Simulation summary

When the reaction O-H* + GaBr3 → O-GaBr2* + HBr (first ligand exchange) on hydroxylated β-Ga2O3(010), with 5.8 terminal OH and 5.8 bridging OH per nm² (1.37 nm² cell) is calculated with RPBE//r²SCAN+rVV10 (remark: r2SCAN+rVV10 missed its lab check on barriers; a lower path may exist; the path ends above the lowest product, and the step's own rise may be far lower; the saddle may be that of another motion), the overall activation energy, largest rise from any state to a later one, with desorption included is 0.75 eV.
We ran r²SCAN+rVV10 with HSE06 band edges on substitutional Cr on the Ge site in Ge4SeS3 (P-1, No. 2) (at the 2i position of the ordered alloy, a site surrounded by 2 S and 1 Se atoms at 2.48 Å on average) (remark: less sure for a partly filled d or f shell; this method missed its lab check) and found that its (0/+) defect level above the top of the valence band is 0.30 eV, its (0/+) defect level below the bottom of the conduction band is 1.32 eV, its (-/0) defect level above the top of the valence band is 1.25 eV and its (-/0) defect level below the bottom of the conduction band is 0.37 eV.
We ran DFT (r2SCAN) on a single interstitial Hf atom in a-ZrB2 (relaxed from the largest voids, site-averaged) (remark: a learned potential made the glass) and found that its Hf Bader charge at the local minimum is 1.19 e, its volume of the Bader basin of Hf at its resting site is 15.0 Å³, its local magnetic moment of Hf in the relaxed position is 0 Bohr magnetons and its first-neighbour distance of the Hf atom at its local energy minimum is 2.34 Å.
When a Cl atom (bonded to Si, and to Al of the surface) of intact adsorbed SiHCl3 on clean (10-10)-oriented AlN surface (areal coverage of 1.08 per square nanometer) is calculated with r²SCAN ΔSCF on r²SCAN+rVV10 geometries (remark: its lab check passed, but had no case like this; partly dissociated, with a bond stretched by over 18%; at best metastable, as a reacted form is lower), the binding energy E_b of the chlorine 2p3/2 level with respect to the vacuum level of the surface without adsorbates (calibrated to one measured line) is 204.25 eV.
When a free-standing (100) slab of polar orthorhombic (Pca21) ZrO2 with 6 cation layers (1×2 surface cell, polar axis c, bare, 1 Y on the Zr sublattice and 1 interstitial H per 51 Å² cell, dopants one cation layer beneath the surface) is calculated with r²SCAN+rVV10 (remark: not checked against measurements; the doped film is only metastable; includes a move of the H to the surface), the effective coordination number averaged over Y sites is 6.8, the mean yttrium bond length ⟨d⟩ is 2.272 Å, the average Bader charge of Y is 2.25 e, the distance between the closest pair of Y and H atoms is 6.19 Å and the average change in bond vectors far from the dopants is 0.01 Å.
When the reaction Si2H6* → 2 SiH3* on Co/Si-terminated CoSi(100) precovered with 1.3 iPr-amd per nm² (1.56 nm² cell, iPr-amd: N,N'-diisopropylacetamidinate) is calculated with harmonic transition-state theory on rev-vdW-DF2 (remark: this method missed its lab check on clean surfaces' barriers; it may split as it lands; the barrier may be too high, as the path starts above the reactants' lowest state), the 200 °C forward rate constant, log10(k/s⁻¹) is 0.3, the 300 °C forward rate constant, log10(k/s⁻¹) is 2.5 and the 400 °C forward rate constant, log10(k/s⁻¹) is 4.1.
We ran r²SCAN + Landauer transport on W at the Σ3 (111)[1-10] symmetric tilt grain boundary (coherent twin) in fcc Ir (substituting for Ir, 3.12 solute atoms per nm²) (remark: this method missed its lab check on pure metals' clean boundaries; may not be converged) and found that its ΔRA relative to the clean boundary is 0.189 fΩ m², its AR is 0.286 fΩ m², its ⟨R⟩, average electron reflection probability is 35.1 % and its area-normalized Landauer conductance is 1.224 ×10¹⁵ S/m².
We ran B3LYP-D4/C-PCM on Zr-O bond breaking by HF2⁻(aq) in ZrO2 modeled as a Zr(OH)3-OZr(OH)3 cluster (microsolvated with 1 extra explicit H₂O, c(etchant) = 1 mol L⁻¹, new group adds to the metal first) (remark: this method missed its lab check; the metal has fewer neighbors than in many solids, so may react far more easily than its film; the metal may hold too few waters; with so few waters the barrier may be far off; ωB97M-V's barriers on metals are below measured ones; forms with a further bridge, which can be much lower, were left out) and found that its Gibbs free energy rise ΔG (25 °C, between the two barrier-defining points of ωB97M-V) is 67.3 kJ/mol.